DFT results

With PET-OMat-S (machine-learned potential), we obtain for Rh₂Cu₃ [I4/mmm, no. 139] a ΔHf of 0.10 eV atom⁻¹. With r2SCAN, we obtain for Ca₂MnNi₂ [C2/m, no. 12] a ΔHf of -0.08 eV atom⁻¹. Calculations on NbRu₃Si₄ [R3, no. 146] with MACE-MPA-0 (machine-learned potential) yield a ΔHf of -0.61 eV atom⁻¹. Calculations on Ti₂In [P6₃/mmc, no. 194] with vdW-DF3-opt2 yield a ΔHf of -0.13 eV atom⁻¹. With WC, we obtain for HfNb2C2 [Immm] (remark: doubtful: it includes the strain energy of another functional's geometry) a ΔHf of -0.73 eV atom⁻¹. Calculations on Sr₂ZnO₂Cl₂ [I4/mmm, no. 139] with r2SCAN yield a ΔHf of -2.57 eV atom⁻¹. Calculations on YNiGe₂ [R-3m, no. 166] with HSE06 yield a ΔHf of -0.73 eV atom⁻¹. Calculations on Ca2Al2S2Se3 [P-3m1] with LDA yield a ΔHf of -1.51 eV atom⁻¹. With vdW-DF2, we obtain for Y₂PtP [Amm2, no. 38] a ΔHf of -1.41 eV atom⁻¹. Calculations on La₂AuCu [Fm-3m, no. 225] with r2SCAN yield a ΔHf of -0.47 eV atom⁻¹. Calculations on Ti₄RuCu [P4/mmm, no. 123] with optPBE-vdW yield a ΔHf of -0.31 eV atom⁻¹. With LDA, we obtain for Ta₆MoRh [Cmmm, no. 65] a ΔHf of -0.19 eV atom⁻¹.